free-standing (100) slab of tetragonal (P42/nmc) Hf0.5Zr0.5O2 with 8 cation layers, indexing cell: 3.6 × 3.6 × 5.2 Å, cation order: alternating Hf/Zr planes, biaxial strain: +3%, adsorbates: none
functional: HSE06 on r²SCAN+rVV10 geometries
remark: this method missed its lab check; it may have no barrier to the lower form; only metastable; the k-mesh can miss a band edge
ionization energy from the bulk VBM averaged over both surfaces: 7.76 eV

a free-standing (010) film of 6 cation layers cut from polar orthorhombic (Pca21) HfO2, polar axis c, 1×2 cell, bare
functional: one-shot HSE06 on r²SCAN+rVV10 orbitals and geometries
remark: this method missed its lab check; the k-mesh can miss a band edge
ionization energy from the bulk VBM averaged over both surfaces: 8.61 eV

a free-standing (011) film of 8 cation layers cut from polar orthorhombic (Pca21) ZrO2, polar axis c, with 2 H2O taken up on each face and 1 × (H⁺ taken off on the positive face and H⁺ added on the negative face) per 38 Å² cell
functional: r²SCAN+rVV10
remark: the same calculation in HSE06 missed its lab check; sensitive to the arrangement of H; the k-mesh can miss a band edge
bulk-referenced IP on the positive side of the polarization: 7.31 eV
bulk-based ionization potential (IP) of the negative polar face: 6.18 eV